First-principles data

Q: What does r2SCAN meta-GGA give for an O atom (of a hydroxyl; neighbours Zn at 2.04 Å (which has 4 O), Zn at 2.12 Å (4 O), In at 2.36 Å (5 O); H at 0.974 Å; 0.97 Å from the defect) at interstitial H (charge -1; as a hydroxyl; nearest metals Zn at 2.3 Å, Zn at 2.5 Å, In at 2.8 Å, Zn at 3.3 Å and In at 3.3 Å) in amorphous indium-zinc oxide (1:1 In:Zn) (remark: not checked against measurements; a learned potential made the glass; it may ionize in a larger cell; metals trap two of the electrons, and in HSE06 such forms are almost never as stable as charge +1; without the cell's charged background, about 0.2 eV higher per unit of positive charge; with the core hole its sign may differ)?
A: The initial-state O 1s binding-energy shift (relative to its element's mean in the defect-free film) is 0.85 eV and the initial-state O 1s binding-energy shift (relative to the same atom without the defect) is 0.90 eV.

Task: estimate the r2SCAN with a full core hole result for an O atom (neighbours Ga at 1.84 Å (which has 4 O), Ga at 1.88 Å (5 O), In at 2.18 Å (5 O)) in amorphous oxide with a metal composition of In:Ga:Zn = 1:2:1 (defect-free, quenched sample 5, 1 eV broadening, energy scale calibrated to ZnO's measured peak) (remark: such values missed their lab check; a learned potential made the glass).
Answer: onset of the O K-edge absorption (where the cross-section reaches 0.25 Mb) 532.04 eV, centroid of the O K-edge absorption (over 528 to 548 eV) 538.64 eV, peak energy of the O K-edge absorption (1st of 4 peaks) 533.1 eV, peak energy of the O K-edge absorption (2nd of 4 peaks) 538.0 eV, peak energy of the O K-edge absorption (3rd of 4 peaks) 539.9 eV and peak energy of the O K-edge absorption (4th of 4 peaks) 545.5 eV

Task: estimate the ωB97M-V/SMD//B3LYP-D4 with no outer waters result for the aqueous [TiF2(OH)(H2O)3] complex (octahedral, doublet).
Answer: intrinsic atomic orbital charge on Ti 1.41 e, mean intrinsic atomic orbital charge per F ligand -0.63 e, mean intrinsic atomic orbital charge per water ligand 0.14 e, intrinsic atomic orbital charge on the hydroxide ligand -0.58 e, intrinsic atomic orbital charge on the most positive H 0.438 e and spin population on Ti 0.97

Q: What does PBEsol ΔSCF on r2SCAN+rVV10 geometries give for a Cl atom (in ClF; bonded to F, and to O of the surface) of reacted ClF3 (split into ClF (on O) and 2 × F (on Hf)) on bare monoclinic HfO2(001) (coverage 0.95 per nm²) (remark: not checked against measurements; the surface is metastable, as it has a lower form; other products may be lower; less sure, as electrons probably drifted into a level that the hole pulls down)?
A: The core-level Cl 2p3/2 binding-energy shift (relative to Cl bonded to 3 F in gaseous ClF3) is -3.39 eV.

Q: What does r2SCAN on HSE06 geometries give for Hf on Zr's site next to Nb on Zr's site in monoclinic ZrO2 (space group P21/c) (charge -1, spin 1, about C1 symmetry, nucleus: O with 2 Zr at 2.14 to 2.23 Å, 1 Hf at 2.19 Å and 1 Nb at 2.23 Å, 2.23 Å from the atom with the most spin) (remark: in a test radical the isotropic part was over 25% off the all-electron value)?
A: The isotropic ¹⁷O hyperfine coupling a is -1.54 MHz and the axial ¹⁷O hyperfine coupling b (A∥ = a + 2b) is -1.64 MHz.

Task: estimate the r2SCAN ΔSCF on HSE06 geometries result for a Hf atom (bonded to 7 O at 2.07 to 2.25 Å; 5.8 Å from the defect's centre; 3.7 Å into the orthorhombic Hf0.5Zr0.5O2 from the interface) at interstitial H (charge +1; 3.9 Å into the orthorhombic Hf0.5Zr0.5O2 from the interface) in a stack of orthorhombic Hf0.5Zr0.5O2(100) on amorphous SiO2 (remark: atoms' shifts narrowly missed their lab check; one small model of the interface; the alloy is an ordered stand-in; the frozen core made Hf's shifts 21% too large in test molecules).
Answer: core-level Hf 4f binding-energy shift (relative to the mean line inside the orthorhombic Hf0.5Zr0.5O2 without the defect) 0.11 eV

Q: What does HSE06 hybrid DFT give for Cu on the Ge site in argutite (germanium(IV) oxide) (charge 0, spin 3/2, about Cs symmetry, nucleus: O with 2 Ge at 1.97 to 2.02 Å and 1 Cu at 1.98 Å, 1.98 Å from the atom with the most spin)?
A: The isotropic ¹⁷O hyperfine coupling a is -33.3 MHz, the axial ¹⁷O hyperfine coupling b (A∥ = a + 2b) is -39.0 MHz, the quadrupole coupling eQVzz/h of ¹⁷O is -11.1 MHz, the field-gradient asymmetry η is 0.22, the net spin on the atom (in its Voronoi cell) is 0.915 electrons and the net s spin on the atom (in its PAW sphere) is 0.018 electrons.

Task: estimate the PBEsol on HSE06 geometries result for Ge on the Al site complexed with N on the O site in α-aluminum(III) oxide (charge +1, spin 1/2, about C1 symmetry, nucleus: Al with 5 O at 1.86 to 1.98 Å and 1 N at 1.92 Å, 1.92 Å from the atom with the most spin) (remark: the isotropic part lacks core polarization).
Answer: isotropic ²⁷Al hyperfine coupling a -18.8 MHz and axial ²⁷Al hyperfine coupling b (A∥ = a + 2b) 1.02 MHz

Q: What does transition-state theory on RPBE//r2SCAN+rVV10 give for the etch step Cl2(g) → Cl (held as an anion, near the surface but with no covalent bond to it) + Cl (on the site's neighbour Si), with the surface's Si-Si parted, and Si-H formed (the first reaction of Cl2 near the Si-Si chain bond of (*Si)(*SiH)2SiH) on Si(110) surface with each topmost Si atom bonded to one H atom (1.25 nm² cell) (remark: r2SCAN+rVV10 missed its lab check on barriers; a lower path may exist; another bond may react more easily; the path was followed in a higher electronic state)?
A: The log10 of the rate of crossing the barrier in s⁻¹ (from the gas at 1 Torr, per free site, 25 °C) is -10.6, the log10 of the rate of crossing the barrier in s⁻¹ (from the gas at 1 Torr, per free site, 250 °C) is -4.5 and the log10 of the rate of crossing the barrier in s⁻¹ (from the gas at 1 Torr, per free site, 600 °C) is -1.2.

Q: What does rev-vdW-DF2 give for a parallel bilayer of CdI2-type ZnBr2 on ZrSe2 sliding from AbC AbC to AbC BcA stacking (sites lettered from the bottom, anions in capitals, strained to a common lattice) (remark: not checked against measurements; sensitive to the choice of valence shells)?
A: The interlayer binding energy (in AbC AbC stacking) is 16.31 meV/Å², the sliding barrier (out of AbC AbC stacking) is 20.37 meV per unit cell, the sliding barrier per area (out of AbC AbC stacking) is 1.665 meV/Å², the sliding barrier (out of AbC BcA stacking) is 6.78 meV per unit cell and the peak interlayer shear stress (out of AbC AbC stacking) is 333 MPa.

Task: estimate the r2SCAN meta-GGA result for an O atom (bonded to 1 In, 1 Ga and 1 Zn; to 1 In, 1 Ga and 2 Zn without the defect; 2.60 Å from the defect) at an O vacancy (charge 0; the missing O was bonded to 3 In; nearest metals In at 1.9 Å, In at 1.9 Å, In at 2.3 Å, Zn at 3.5 Å and Zn at 3.5 Å) in amorphous In-Ga-Zn oxide (In:Ga:Zn = 3:1:2) (remark: such values missed their lab check; a learned potential made the glass).
Answer: quadrupole coupling C_Q of ¹⁷O 5.09 MHz and field-gradient asymmetry η 0.69

Q: What does HSE06 hybrid DFT give for Au on the Si site in 4H-carborundum (4H polytype, charge -1, spin 1, on the hexagonal site of Si, about Cs symmetry, nucleus: Si with 4 C at 1.81 to 1.90 Å, 3.06 Å from the atom with the most spin, mean of 3 alike) (remark: the ground state is unsure; the isotropic part lacks core polarization)?
A: The principal ²⁹Si hyperfine value (smallest in size) is -6.51 MHz, the principal ²⁹Si hyperfine value (middle in size) is -6.61 MHz and the principal ²⁹Si hyperfine value (largest in size) is -8.53 MHz.

Q: What does r2SCAN+rVV10 give for the reaction N-H* + N-Ti(OiPr)3* → (N)2Ti(OiPr)2* + iPrOH (later ligand exchange; following N-H* + Ti(OiPr)4 → N-Ti(OiPr)3* + iPrOH; the grafted Ti is bonded to one NH of the surface) on β-Si3N4(0001) with 6.0 NH2 and 6.0 NH per nm² (1.50 nm² cell) (remark: may be largely strain)?
A: The calculated gap of the thin slab with its surface states (after the step, with any gaseous product gone) is 3.07 eV.

Q: What does r2SCAN+rVV10 give for the reaction Ge-Ge + HCl → Ge-Cl + H-Ge of one molecule with one Ge-Ge bond in GeSe glass (at one 2.5 Å bond picked as typical, with the attacked Ge bonded to 3 Se and 1 Ge, and the leaving Ge to 4 Ge at angles of 82°, 107° and 112° to the bond) (remark: a learned potential made the glass)?
A: The zero-point correction to the energy of the molecule beside the bond before it reacts (relative to the free gas and the empty glass) is 0.05 eV and the zero-point correction to the reaction energy (from the free gas and the empty glass) is 0.06 eV.

Q: What does r2SCAN+rVV10 give for the band of the Si-O stretch of OH bonded to Si (one mode per cell) at the reacting site after the step O-HfCl3* + H2S → O-HfCl2(SH)* + HCl (earlier: HfCl4 binds at O-H and loses Cl as HCl) on α-cristobalite SiO2(101) with a single-silanol density of 4.9 nm⁻² (1.6 nm² cell) (remark: the product may have lower forms)?
A: The mean length of the stretching bonds is 1.615 Å, the Cartesian force constant between the bond's two atoms (along the bond) is 28.2 eV/Å² and the share of the named motion in the band is 75 %.

Task: estimate the HSE06 ΔSCF on r2SCAN+rVV10 geometries result for an F atom (bonded to 2 Zn of the surface) of reacted ClF3 (split into ClF2 (on O and Zn) and F (on Zn)) on pristine wurtzite ZnO(10-10) (coverage 0.75 per nm²) (remark: not checked against measurements; other products may be lower).
Answer: core-level F 1s binding-energy shift (relative to F bonded to Cl in gaseous ClF3, a mean over 3 such atoms) -4.35 eV